DFT results

Ca2MnSe3 (space group Cmcm); r2SCAN0; calculated widest band gap in the vicinity of the Fermi level: 3.605 eV; calculated gap between the highest occupied and lowest unoccupied levels: 3.605 eV; maximum spin magnetic moment on a single atom: 4.451 μB
Mg3CaO4 (space group Cmmm, no. 65), Bi_Ca defect, 1 out of 6; hybrid DFT (HSE06); calculated widest band gap in the vicinity of the Fermi level: 3.032 eV; calculated gap between the highest occupied and lowest unoccupied levels: 1.420 eV; total spin magnetic moment of the cell: 1 μB; maximum spin magnetic moment on a single atom: 0.174 μB
D019 GaFe3, Hg_Ga defect, 1 out of 6; hybrid DFT (HSE06); density of electronic states g(E) within roughly 0.4 eV on either side of the Fermi level: 0.383 states/eV per atom; near-EF spin polarization: -45.07 %; total spin magnetic moment of the cell: 49.36 μB; maximum spin magnetic moment on a single atom: 2.959 μB
RuLaMgBaO6 (space group I-4, no. 82), Cs_Ba defect, 1 out of 4; r2SCAN+rVV10 (remark: not the ground state); substitution energy: 5.46 eV
LaCoPdP2 (space group P4/nmm), (110) surface, 6.2 Å film; DFT-LDA; density of electronic states g(E) within roughly 0.2 eV on either side of the Fermi level: 0.746 states/eV per atom
VTe2 (vanadium(IV) telluride) (space group R3m, no. 160), 2D sheet, 3 layers thick; DFT-LDA; calculated bandgap: 0.00 eV
CaC2-type yttrium dicarbide, (001) slab, thickness t = 15.4 Å; hybrid DFT (HSE06); calculated bandgap: 0.00 eV [expt.: bulk YC2 (CaC2 type (C11a), body-centred tetragonal, I4/mmm): band gap = 0 eV (a metal, no gap)]
Ni4PdLa (space group Cmmm, no. 65); OFR2; density of electronic states g(E) within roughly 0.4 eV on either side of the Fermi level: 1.119 states/eV per atom; near-EF spin polarization: -34.71 %; maximum spin magnetic moment on a single atom: 0.386 μB
MoW2Nb2C5 (space group P3m1, no. 156), W_Mo[0] defect, 40-atom cell, μi = μi(pure element); PET-MAD-S 1.6 (machine-learned potential); formation enthalpy: -0.05 eV
SnIn2Pd3Cu3Sb (space group Pm, no. 6); DFT (r2SCAN); calculated density: 9.081 g/cm3; mean NN distance: 2.603 Å; lattice constant a: 5.416 Å; cell parameter along the b axis: 4.374 Å; lattice constant c: 7.565 Å; conventional unit cell angle β: 90.39 °
Mg4NbRh5 (space group P4/mmm), (101) surface, 12.2 Å film; hybrid DFT (HSE06); density of electronic states g(E) within roughly 0.2 eV on either side of the Fermi level: 0.370 states/eV per atom
AlGa3As2Sb2 (space group Cmm2, no. 35), Al_As[0] defect, 32-atom cell, μi = μi(pure element); PET-OMat-S (machine-learned potential); formation enthalpy: 1.97 eV